DFT results

[r2SCAN+rVV10] K2AuI3Br2 (space group P-1): calculated bandgap energy = 0.5 eV
[DFT (PBEsol)] La2TaNbO8 (space group C2), N substituting for O (site 1 of 4), 1 in 16: substitutional energy = 5.2 eV
[BEEF-vdW] HfTa5Ir10 (space group P2/m) (remark: doubtful: it includes the strain energy of another functional's geometry): ΔH_mix relative to Hf3Ir5 (Pbam) and Ta3Ir5 (Pbam) = 19.11 meV atom⁻¹
[r2SCAN+D3(BJ)] CdCl2 (space group R-3m), sheet, 2 layers: energy of cleavage = 0.2 J/m2
[DFT (r2SCAN)] VAu (space group P21/m), (010)-oriented surface, 6.9 Å thin film: DOS within ~0.2 eV of EF = 0.715 states/eV per atom
[DFT (r2SCAN)] wurtzite MgTe, tungsten on the magnesium site, sublattice concentration 1/36: total spin moment ms of the cell = 4 μ_B, highest spin moment of any atom = 2.719 μ_B
[hybrid DFT (HSE06)] ScWN3 (space group P21/m), (010)-oriented surface, 3.5 Å thin film: calculated bandgap energy = 2.4 eV
[r2SCAN+D3(BJ)-ATM] Ba3Zn2P4 (space group C2/m), (010)-oriented surface, 8.6 Å thin film: calculated min. direct gap = 0.518 eV
[r2SCAN+SOC] BaCuAlSi2 (space group I-4m2), arsenic on the silicon site, sublattice concentration 1/10 (remark: doubtful: it includes the strain energy of another functional's geometry): substitutional energy = -0.6 eV
[r2SCAN+SOC] MgYCu4 (space group F-43m), neutral Y-on-Mg antisite, 24-atom cell: DOS within ~0.4 eV of EF = 0.508 states/eV per atom
[hybrid DFT (HSE06)] Ca3HfZr2N6 (space group C2/m), (100)-oriented surface, 21.1 Å thin film: ionization potential = 3.8 eV
[PET-OMat-S (machine-learned potential)] Ta4GeSi (space group P4/mcc): V/N = 17 Å^3/atom
[hybrid DFT (HSE06)] V13W3 (space group Amm2): DOS within ~0.4 eV of EF = 1.131 states/eV per atom
[DFT (r2SCAN)] LaAu2GaSi (space group P4/nmm), neutral gallium antisite on the lanthanum site, 40-atom supercell: average outward relaxation of the first-neighbor shell around the defect = -0.008 angstrom, max. displacement of host atoms = 0.074 angstrom
[TM] K4H4Se2Mo5O23 (space group C2), fluorine on the oxygen site (site 1 of 24), sublattice concentration 1/46: total spin moment ms of the cell = 1 μ_B, highest spin moment of any atom = 0.759 μ_B
[WC] Ca2MgS3 (space group Immm): hole eff. mass (directional harmonic avg.) = 0.487 m_0, polycrystalline shear modulus in the Voigt-Reuss-Hill approximation = 43.94 GPa, Young's modulus (Voigt–Reuss–Hill average) = 107.6 GPa, Poisson's ratio from the Hill-averaged bulk and shear moduli = 0.224, longitudinal sound velocity vl (polycrystalline) = 6.825 km s⁻¹
[DFT (r2SCAN)] Rb3TiCl6 (space group R-3): calculated bandgap energy = 0.8 eV
[DFT (r2SCAN)] Nb3V (space group Fm-3m), (110) surface, 9.1 Å film: average nearest-neighbour interatomic distance = 2.670 angstrom, slab thickness between the outermost nuclei = 6.754 angstrom, minimum nearest-neighbour distance = 2.608 angstrom
[BEEF-vdW] CoNi5Al9 (space group R3): calculated bandgap energy = 0.0 eV
[DFT (PBEsol)] Au3SnBi3 (space group R-3), (0001)-oriented surface, 11.3 Å thin film: E_vac − EF = 4.4 eV
[HISS] SrCuMnTe3 (space group P21/m), (001)-oriented surface, 9.0 Å thin film: calculated bandgap energy = 0.0 eV
[DFT (r2SCAN)] LaScNi10 (space group Pmmm), neutral nickel monovacancy (site 5 of 5), 24-atom supercell: DOS within ~0.4 eV of EF = 0.921 states/eV per atom, spin polarization near EF = -51.41 %, total spin moment ms of the cell = 7.109 μ_B, highest spin moment of any atom = 0.591 μ_B
[hybrid DFT (HSE06)] Mg4AlSn (space group P4/mmm): calculated bandgap energy = 0.0 eV
[MN12-L] GeSiC (space group P-3m1), neutral silicon antisite on the germanium site, 24-atom supercell: DOS within ~0.4 eV of EF = 0.090 states/eV per atom